Task: estimate the PBEsol ΔSCF on HSE06 geometries result for an O atom (bonded to 2 Si at 1.64 Å with an angle of 128°; 3.6 Å from the defect's centre; 3.1 Å into the amorphous SiO2 from the interface) at a Si dangling bond (backed by three O) (charge 0; spin moment 1 μB; 3.5 Å into the amorphous SiO2 from the interface) in a stack of SiO2 on (110) silicon (model 2) (remark: atoms' shifts narrowly missed their lab check; one small model of the interface; the mean of any spin-split line).
Answer: ΔBE (O 1s, same atom, with defect minus without) 0.00 eV

Q: What does LAK ΔSCF on r2SCAN geometries give for an O atom (neighbours Zn at 1.92 Å (which has 4 O), Zn at 1.97 Å (4 O), Zn at 2.01 Å (4 O), In at 2.29 Å (6 O)) in amorphous multicomponent oxide with In, Ga and Zn cations in a mole ratio of 1:1:2 (pristine, quenched model 6) (remark: not checked against measurements; a learned potential made the glass)?
A: The XPS chemical shift ΔEb of the O 1s level relative to its mean in the defect-free film is -0.13 eV.

Q: What does PBEsol ΔSCF on r2SCAN geometries give for a native Hf interstitial in monoclinic HfO2 (charge +4, atom: O with 4 Hf at 1.97 to 2.26 Å, 2.0 Å from the defect) (remark: such values missed their lab check)?
A: The oxygen 1s core-electron binding energy minus its value at the same site in the defect-free lattice is 1.78 eV and the ΔEB(O 1s) relative to the perfect-crystal O site average is 1.54 eV.

Q: What does r2SCAN ΔSCF give for an O atom (neighbours Ga at 1.94 Å (which has 5 O), Zn at 2.04 Å (4 O), Zn at 2.13 Å (4 O), In at 2.16 Å (4 O); 2.65 Å from the defect) at an O vacancy (charge 0; the missing O was bonded to 3 In and 1 Zn; nearest metals In at 1.8 Å, In at 2.0 Å, Zn at 2.1 Å, In at 2.6 Å and Ga at 3.3 Å) in amorphous multicomponent oxide with In, Ga and Zn cations in a mole ratio of 2:1:1 (remark: not checked against measurements; a learned potential made the glass)?
A: The XPS chemical shift ΔEb of the O 1s level relative to its mean in the defect-free film is 0.26 eV.

Task: estimate the r2SCAN ΔSCF result for an O atom (neighbours In at 2.07 Å (which has 5 O), In at 2.10 Å (5 O), In at 2.15 Å (7 O), In at 2.31 Å (5 O); 2.66 Å from the defect) at interstitial H (charge -1; as H on metal; nearest metals In at 1.9 Å, In at 2.0 Å, In at 2.8 Å, In at 2.8 Å and In at 3.1 Å) in amorphous In2O3 (remark: not checked against measurements; a learned potential made the glass; usually not the lowest form at this charge; includes a lasting rearrangement of the glass; without the cell's charged background, about 0.2 eV higher per unit of positive charge).
Answer: XPS chemical shift ΔEb of the O 1s level relative to its mean in the defect-free film -0.15 eV

Task: estimate the r2SCAN ΔSCF result for an O atom (neighbours Ga at 1.78 Å (which has 4 O), Zn at 1.89 Å (4 O), Zn at 1.96 Å (6 O); 3.32 Å from the defect) at an O vacancy (charge +2; the missing O was bonded to 1 Ga and 2 Zn; nearest metals Ga at 2.0 Å, Ga at 3.0 Å, Zn at 3.0 Å, Zn at 3.0 Å and Ga at 3.1 Å) in a-InGaZnO4 model prepared by cooling at 270 K/ps (remark: not checked against measurements; a learned potential made the glass; includes a lasting rearrangement of the glass; without the cell's charged background, about 0.2 eV higher per unit of positive charge).
Answer: XPS chemical shift ΔEb of the O 1s level relative to its mean in the defect-free film 0.48 eV

Q: What does r2SCAN ΔSCF on r2SCAN+rVV10 geometries give for an O atom (in CO; bonded to C) of reacted Mo(CO)6 (split into C5MoO5 (on Ni and Si) and CO (on Ni)) on clean (010) face of orthorhombic NiSi (Pnma, shortest axis b) (coverage 0.89 × 10¹⁴ cm⁻²) (remark: not checked against measurements; the thin slab distorts; the surface is metastable, as it has a lower form; other products may be lower)?
A: The O 1s XPS chemical shift (work function of the adsorbate-free surface added) from O bound to C in gas-phase molybdenum hexacarbonyl is -2.27 eV, the initial-state part of the O 1s shift (relative to O bonded to C in gaseous hexacarbonylmolybdenum, after adding the adsorbate-free surface's work function) is -0.14 eV and the final-state (screening) part of the O 1s shift (relative to O bonded to C in gaseous hexacarbonylmolybdenum, after adding the adsorbate-free surface's work function) is -2.13 eV.

Q: What does r2SCAN ΔSCF on r2SCAN+rVV10 geometries give for an O atom (in CO; bonded to C, and to W of the surface) of reacted tricarbonyl(1,3-cyclohexadiene)ruthenium (split into C8H8O2Ru (on W) and CO (on W)) on bare W(110) surface (coverage 0.88 × 10¹⁴ cm⁻²) (remark: not checked against measurements; other products may be lower)?
A: The core-level O 1s binding-energy shift (relative to O bonded to C in gaseous Ru(chd)(CO)3, after adding the adsorbate-free surface's work function) is -3.24 eV, the initial-state part of the O 1s shift (relative to O bonded to C in gaseous Ru(chd)(CO)3, after adding the adsorbate-free surface's work function) is -0.10 eV and the final-state (screening) part of the O 1s shift (relative to O bonded to C in gaseous Ru(chd)(CO)3, after adding the adsorbate-free surface's work function) is -3.14 eV.